PBE0-D3(BJ) run on gas-phase reaction V(NtBu)Br3 → V(NtBu)Br2 + Br finished: V-Br bond distance to the departing ligand in the reactant complex = 2.299 Å, overall Wiberg-Mayer bond order between the leaving ligand and the rest of the complex = 0.95, relaxed force constant of the bond that breaks = 211 N/m, net Bader charge on the leaving group in the reactant = -0.48 e, bond snapping energy (electronic, unrelaxed fragments) = 315 kJ mol⁻¹
PBE0-D3(BJ) run on gas-phase reaction VBr4 → VBr3 + Br finished: V-Br bond distance to the departing ligand in the reactant complex = 2.273 Å, overall Wiberg-Mayer bond order between the leaving ligand and the rest of the complex = 1.08, relaxed force constant of the bond that breaks = 228 N/m, net Bader charge on the leaving group in the reactant = -0.42 e, bond snapping energy (electronic, unrelaxed fragments) = 280 kJ mol⁻¹